Computed values

LaAl2N3 in Cmc21 | r2SCAN+rVV10 | magnetic moment: 0.00 μB/atom